First-principles data

According to r2SCAN, NaRhGeO4 (space group Imma) has a field gradient Vzz (Ge) of -6.94 ×10²¹ V/m², a field gradient's asymmetry (Ge) of 0.45, a quadrupole coupling size (Ge) of 32.9 MHz and a highest NQR line (Ge) of 5.39 MHz.
According to r²SCAN+U, K2CrSnF6 (space group C2/m) has a net magnetic moment of 0.00 μB/atom.
According to r2SCAN, Hf2WIn (space group P4/mmm) has a states at the Fermi level per eV per atom of its element (Hf 5d) of 0.46, a states at the Fermi level per eV per atom of its element (W 5d) of 0.59, a states at the Fermi level per eV per atom of its element (In 5s) of 0.007 and a states at the Fermi level per eV per atom of its element (In 5p) of 0.24.
At the r2SCAN level, RbLiGd2S4 (space group Cmcm) shows a nearest neighbours (Li–S) of 2.37 Å, a nearest neighbours (Gd–S) of 2.75 Å and a nearest neighbours (Rb–S) of 3.28 Å.
At the r2SCAN level, Mg4AgGa5 (space group P4/mmm) shows a width of hyperbolic range of 0.00 eV and a mean interband ε2 from 800 to 2500 nm of 44.
At the r²SCAN+rVV10 level, CaHfBi (space group P4/nmm) shows a formation energy of -0.59 eV/atom.
According to r²SCAN shifted to the HSE06 gap+SOC, Ti2Ni2GaBi (space group I-42d) has a refractive index at 589 nm (across c) of 4.76 and a refractive index at 589 nm (along c) of 4.31.
At the r²SCAN+U level, Cr4O3F9 (space group P1) shows a mean Bader charge (Cr) of 2.16 e, a mean Bader charge (O) of -0.81 e and a mean Bader charge (F) of -0.69 e.
According to HSE06, Al2(HPO3)3·4H2O (space group P2_1) has a calculated band gap of 7.80 eV.
According to r2SCAN, Ag3In2Ga2 (space group C2/m) has a states at the Fermi level of 0.30 per eV per atom.
At the r2SCAN level, SrNi2Bi2 (space group P2_1/m) shows a mean Bader charge (Sr) of 1.39 e, a mean Bader charge (Ni) of -0.35 e and a mean Bader charge (Bi) of -0.35 e.
According to r²SCAN shifted to the HSE06 gap, Sc2O2S (space group P-3m1) has an onset of direct absorption at 1 per μm of 3.94 eV, a calculated onset above band gap of 0.74 eV, an onset of direct absorption at 10 per μm of 4.05 eV, a direct absorption at 589 nm of 0.00 per μm and an efficiency of an ideal solar cell 0.5 μm thick by direct absorption of 0.0 %.
According to r²SCAN+rVV10, C14H18Cl2N2O2Pd (space group P21/c) has a mean Bader basin volume (N) of 11.1 Å³, a mean Bader basin volume (H) of 5.9 Å³, a mean Bader basin volume (Pd) of 19.3 Å³, a mean Bader basin volume (C) of 10.1 Å³, a mean Bader basin volume (O) of 14.7 Å³ and a mean Bader basin volume (Cl) of 29.3 Å³.
At the r²SCAN+rVV10 level, Sr6N3HI2 (space group P-3m1) shows an energy above hull of 9 meV/atom, a cohesive energy of 3.77 eV/atom, a density of 4.71 g/cm³ and a formation energy with spin-orbit coupling of -1.156 eV/atom.
At the r2SCAN level, YIr5Si2 (space group Immm) shows a reflectance (450 nm) of 50 %, a reflectance (550 nm) of 54 %, a reflectance (633 nm) of 55 % and a reflectance (650 nm) of 55 %.
At the r2SCAN level, Nb2Cr3Fe (space group R-3m) shows a nearest neighbours (Cr–Cr) of 2.41 Å, a nearest neighbours (Cr–Fe) of 2.48 Å and a nearest neighbours (Nb–Fe) of 2.83 Å.
According to r2SCAN, Sc4Ni3Ru (space group P4/mmm) has a permittivity at 633 nm (ε1) of -1.2 and a permittivity at 633 nm (ε2) of 9.1.
At the r2SCAN level, Ni12SnGe3 (space group P4/mmm) shows a states at Fermi level with spin-orbit coupling of 0.46 per eV per atom.
At the r2SCAN level, Na9O2Br3 (space group P-3m1) shows an energy above hull of 76 meV/atom, a cohesive energy of 2.68 eV/atom and a density of 2.60 g/cm³.
At the r2SCAN level, MoFeCo6 (space group P4/mmm) shows a resistivity times mean free path along worst axis of 10.6 ×10⁻¹⁶ Ω m² and a spin polarisation of current of -48 %.
According to r2SCAN, Mn2FeGa (space group Fm-3m) has an absorption of a small sphere in water (400 to 700 nm) of 15 μm²/μm³ and an absorption of a small sphere in water (700 to 1350 nm) of 5.3 μm²/μm³.
At the r2SCAN level, La5FePb3 (space group P6_3/mcm) shows a states at Fermi level with spin-orbit coupling of 0.48 per eV per atom.
At the r²SCAN+rVV10 level, C14H10N6 (space group P-1) shows a formation energy of 0.10 eV/atom.
At the r²SCAN+rVV10 shifted to the HSE06 gap level, Ba4BiPO (space group I4mm) shows a refractive index at 589 nm (across c) of 3.24 and a refractive index at 589 nm (along c) of 3.59.